{"formula": "methyl-terminated amorphous SiO2 with residual OH (2.8 Si-CH3 and 1.4 OH per nm²), a model of SiOCH", "case": "reaction O-H* + Ru(EtCp)(dmpd) → O-Ru(EtCp)* + Hdmpd (Ru(EtCp)(dmpd) = (2,4-dimethylpentadienyl)(ethylcyclopentadienyl)ruthenium) at a full inhibitor layer of butylphosphonic acid (bound by BuPO3H2 + OH* → PC4H10O3* + H2O; 0.7 per nm²), 10 Pa gas pressure, 1.45 nm² cell", "xc": "transition-state theory on ωB97M-V//r2SCAN+rVV10", "remark": "not checked against measurements; from a constrained structure, not a true saddle; one patch of a glass that a learned potential made; the slab may have a lower form; the top may be a constrained point on the way into the layer; with estimated vibrations", "log10 of the rate constant from the adsorbed state in s⁻¹ at 250 °C": -7.0}
{"formula": "clean TiN(100)", "case": "reaction [C3H4F3S]* + MoCl5 → Cl* + [C3H4F3S]MoCl4 at a full inhibitor layer of CF3C2H4SH (bound by CF3C2H4SH → C3H4SF3* + ½ H2; 5.6 per nm²), A = 1.78 nm² per cell", "xc": "r2SCAN+rVV10", "remark": "not checked against measurements; the top may be a constrained point on the way into the layer", "transition-state energy relative to the separated reactants [eV]": 2.91}